Simulation summary

At the MACE-MPA-0 (machine-learned potential) level, Ba3SiSe5 (I4/mcm) shows a modulus of rigidity (Hill average) of 16.00 GPa, a modulus of elasticity (Hill average) of 41.64 GPa, a second-order elastic constant C$_{11}$ of 47.79 GPa, a second-order elastic constant C$_{12}$ of 21.98 GPa, a second-order elastic constant C$_{13}$ of 30.88 GPa and a second-order elastic constant C$_{33}$ of 55.84 GPa.